Simulation summary

Within r²SCAN+rVV10, Tl2DyHoSe4 (P2/m) (remark: 4f levels left out) is found to have an E above hull of 0.0 meV/atom, a ρ_calc of 7.73 g/cc and a formation energy with SOC of -1.572 eV atom⁻¹.
Within r2SCAN, SnZnBa₂ (P2₁/m) (remark: metallic, and in good metals electrons carry most of the heat) is found to have a bulk modulus divided by modulus of rigidity of 1.72, a longitudinal wave velocity of 2.93 km s⁻¹, a S-wave velocity V_S of 1.67 km s⁻¹, a Debye velocity of 1.86 km s⁻¹, a T_Debye of 164 K and a minimum lattice contribution to the thermal conductivity of 0.31 W/(m·K).